When RbK5P2 [P3m1] (+1.5% biaxial strain in the (0001) plane) is calculated with PET-OMat-S+D3(BJ) (machine-learned potential) (remark: without LO-TO splitting), the highest phonon wavenumber at q = 0 (without LO–TO splitting) is 174 cm⁻¹.
When AuZnGe [F-43m] is calculated with vdW-DF3-opt1, the softest optical mode frequency at q = 0 (negative if unstable) is 133.0 cm⁻¹.